1. cubic GaAs, O–Sn complex ($\mathrm{O_{As}}$–$\mathrm{Sn_{Ga}}$), charge +1, spin 1/2, about C3v symmetry, nucleus: As with 4 Ga at 2.44 to 2.46 Å, 4.81 Å from the atom with the most spin, mean of 3 alike: r2SCAN on HSE06 geometries (remark: this charge is never the stable one; rough, as it's sensitive to the k-mesh) quadrupole coupling eQVzz/h of ⁷⁵As -6.83 MHz
2. C [Fd$\bar{3}$m], As–C complex ($\mathrm{As_{C}}$–$\mathrm{C_{i}}$), charge 0, spin 1/2, about Cs symmetry, nucleus: As with 5 C at 1.79 to 2.01 Å, part of the defect, 2.41 Å from the atom with the most spin: PBEsol on HSE06 geometries (remark: its atoms moved far from the named sites) quadrupole coupling eQVzz/h of ⁷⁵As -32.2 MHz, net spin on the atom (in its Voronoi cell) 0.003 electrons